| formula | space group | system | theory | result |
|---|---|---|---|---|
| TiMoBC | Cmcm | - | DFT-PBE | theoretical density 6.62 g/cm^3; E_hull (compound itself excluded from the hull) -30 meV/atom; E_coh per atom 7.13 eV per atom; density of states at the Fermi level 0.32 per eV per atom |
| Cs4CuO4 | P42/nmc | - | DFT-r2SCAN | mean atomic volume 23.9 A^3/atom |
| Rb2(OH)2·H2O | P42cm | - | r²SCAN+rVV10 | net magnetic moment μ 0.00 μB/atom |
| tetragonal SnNp2Ge2 | #127 | - | DFT-r2SCAN | mean atomic volume 23.7 A^3/atom |
| tetragonal SrRbAs | #129 | - | r²SCAN+rVV10 | G-modulus 8 GPa; Young's modulus E 22 GPa |
| tetragonal Ag3Ba2NaS4 | #115 | - | DFT-r2SCAN | net magnetic moment μ 0.00 μB/atom |
| hexagonal V2TiS3 | #194 | - | DFT-PBE | mean atomic volume 13.9 A^3/atom |
| RbNaSe | P4/nmm | - | DFT-HSE06 | calculated lowest direct bandgap 3.03 eV |
| hexagonal CoHf6Sb2 | #189 | - | DFT-r2SCAN | mean atomic volume 20.4 A^3/atom |
| tetragonal LiH4BO4 | #82 | - | DFT-r2SCAN | calculated band gap Eg 6.05 eV |
| calcite-type GaBO3 | - | - | DFT-r2SCAN | heat of formation -2.33 eV per atom |
| tetragonal BiTh2 | #139 | - | r²SCAN+rVV10 | theoretical density 11.79 g/cm^3; E_coh per atom 5.65 eV per atom; density of states at the Fermi level 0.71 per eV per atom |
| cubic AuLaGe | #216 | - | DFT-PBE | theoretical density 8.56 g/cm^3; E_hull (compound itself excluded from the hull) 161 meV/atom; E_coh per atom 4.40 eV per atom; density of states at the Fermi level 0.004 per eV per atom |
| Co4O(PO4)2Cl | Cc | - | r²SCAN+U | net magnetic moment μ 0.00 μB/atom |
| monoclinic BaSe7O15 | #6 | - | r²SCAN+rVV10 | theoretical density 4.50 g/cm^3; E_coh per atom 3.79 eV per atom |
| monoclinic TcNdB2O8 | #14 | NM calculation | r²SCAN+rVV10 | theoretical density 3.93 g/cm^3 |